Calculated properties

- rearranged form of bare monoclinic HfO2(001), then modified (added HCl: 8.5 per nm²), recoil ejection of HCl from the surface, kick along the outward normal to the group HCl as a whole, which has no covalent bonds to the surface and whose Cl is outermost, 1.06 nm² cell at 0 K: r²SCAN molecular dynamics (remark: not checked against measurements) estimated outward kinetic energy E_k retained by HCl after ejection by a recoil of 0.1816 eV 0.04 eV, estimated outward kinetic energy E_k retained by HCl after ejection by a recoil of 0.3026 eV 0.16 eV, estimated outward kinetic energy E_k retained by HCl after ejection by a recoil of 0.5044 eV 0.36 eV